| Crystal | Space group | Case | Theory | Remark | Result |
|---|---|---|---|---|---|
| PtNi2Si6 | #164 | - | SevenNet-0 (machine-learned potential) | - | frequency of the lowest Γ-point optical mode (negative values denote imaginary frequencies) 30.50 cm^-1 |
| GaAlB2N4 | #25 | - | rVV10 | - | frequency of the lowest Γ-point optical mode (negative values denote imaginary frequencies) 28.13 cm^-1 |
| zinc-blende GaSb | - | -1.6% strain applied along the [001] axis | PET-OMAD-S+D3(BJ) (machine-learned potential) | - | frequency of the lowest Γ-point optical mode (negative values denote imaginary frequencies) 225.1 cm^-1 |
| Ga3PAs2 | #156 | -0.75% equibiaxial strain in (0001) | PBE | - | frequency of the lowest Γ-point optical mode (negative values denote imaginary frequencies) 56.16 cm^-1 |
| trigonal Te | #152 | +1.5% equibiaxial strain in (10-10) | r2SCAN+rVV10 | - | frequency of the lowest Γ-point optical mode (negative values denote imaginary frequencies) 83.46 cm^-1 |
| CdHgZn2Se4 | P3m1 | - | PET-OMAD-S (machine-learned potential) | - | frequency of the lowest Γ-point optical mode (negative values denote imaginary frequencies) 23.14 cm^-1 |
| ordered PtGe0.25Si0.75 | #6 | - | PET-OMat-S (machine-learned potential) | - | frequency of the lowest Γ-point optical mode (negative values denote imaginary frequencies) -30.88 cm^-1 |
| cubic double perovskite Ba2MgWO6 | - | ε_biax = +1.6% in the (001) plane, all other strains zero | PBEsol | - | frequency of the lowest Γ-point optical mode (negative values denote imaginary frequencies) 105.4 cm^-1; ⟨ε_∞⟩ 4.570; directionally averaged long-wavelength refractive index 2.138; birefringence n_∥ − n_⊥ relative to the optic axis -0.003 |
| rock-salt InN | #225 | -2.25% equibiaxial strain in (001) | MACE-MPA-0 (machine-learned potential) | - | frequency of the lowest Γ-point optical mode (negative values denote imaginary frequencies) 67.00 cm^-1 |
| ordered Sc0.5In0.5N | #156 | +0.75% equibiaxial strain in (0001) | PBEsol | - | frequency of the lowest Γ-point optical mode (negative values denote imaginary frequencies) 125.0 cm^-1; ⟨ε_∞⟩ 7.013 |
| Ba2PbSnO6 | #225 | - | PBEsol | doubtful | frequency of the lowest Γ-point optical mode (negative values denote imaginary frequencies) -134.6 cm^-1 |
| Mg4SSe2Te | #156 | - | PBE | - | frequency of the lowest Γ-point optical mode (negative values denote imaginary frequencies) 35.96 cm^-1; ⟨ε_∞⟩ 4.791; directionally averaged long-wavelength refractive index 2.189 |